First-principles data

r2SCAN predicts that orthorhombic AgCNS (No. 58) (+1.5% biaxial strain in (001), no Poisson relaxation) has a lowest optical phonon at the zone centre (negative if imaginary) of 15.14 cm⁻¹.
HSE06 gives orthorhombic SrAg2GeS4 (No. 23) a lowest optical phonon at the zone centre (negative if imaginary) of 40.39 cm⁻¹.